CuPt2Rh in Cmmm
functional: DFT (r2SCAN)
mean imaginary part of the interband dielectric function from 800 to 2500 nm: 57

SnPd6Ba2Sb in C2/m
functional: DFT (r2SCAN)
mean imaginary part of the interband dielectric function from 800 to 2500 nm: 24

URu2Zn in P4/mmm
functional: DFT (r2SCAN)
mean imaginary part of the interband dielectric function from 800 to 2500 nm: 43

SnSc4C2As in P-6m2
functional: DFT (r2SCAN)
mean imaginary part of the interband dielectric function from 800 to 2500 nm: 8.7